DFT results

[PBE] LiAu (#221), using the LiHg cell parameters: electronic density of states near the Fermi level (within about 0.2 eV) = 0.221 states/eV per atom, elastic stiffness c11 = 13.48 GPa, elastic stiffness c12 = 18.41 GPa, elastic stiffness c44 = 20.44 GPa
[PBEsol] CuAl₃ (#123): electronic density of states near the Fermi level (within about 0.2 eV) = 0.295 states/eV per atom, mean carrier speed at the Fermi energy = 11.12 10⁵ m/s
[PBEsol] Co₃Pt₂Cu₃ (#115), uniaxially strained by +2.25% along [001], zero transverse strain: electronic density of states near the Fermi level (within about 0.2 eV) = 1.100 states/eV per atom, spin polarisation near the Fermi level = -64.86 %, largest local spin magnetic moment μ_spin = 1.792 Bohr magnetons, uniaxial normal stress (compression negative) = 6.139 GPa
[LDA] Sn2CGe (R3m), -1.5% biaxial strain in the (10-10) plane, other dimensions held: electronic density of states near the Fermi level (within about 0.2 eV) = 0.161 states/eV per atom, mean carrier speed at the Fermi energy = 4.269 10⁵ m/s, E_strain = 5.723 meV atom⁻¹, average in-plane stress (tensile positive) = -2.950 GPa
[PBE] Ti₂Ru₃RhAl₂ (#123), (001) biaxial strain, ε = +2%: electronic density of states near the Fermi level (within about 0.2 eV) = 0.389 states/eV per atom, E_strain = 13.28 meV atom⁻¹, average in-plane stress (tensile positive) = 7.761 GPa
[PBE+D3(BJ)] AgInBi (Imm2), +2% uniaxial strain along [010], other dimensions held: electronic density of states near the Fermi level (within about 0.2 eV) = 0.433 states/eV per atom, mean carrier speed at the Fermi energy = 9.149 10⁵ m/s, uniaxial normal stress (compression negative) = 1.311 GPa
[PBEsol] HfWSi (#46): electronic density of states near the Fermi level (within about 0.2 eV) = 0.502 states/eV per atom, directionally averaged bare plasma frequency = 2.703 eV, directionally averaged resistivity–mean free path product = 24.03 10⁻¹⁶ Ω m²
[PBE] PdNiSn₈ (#21): electronic density of states near the Fermi level (within about 0.2 eV) = 0.364 states/eV per atom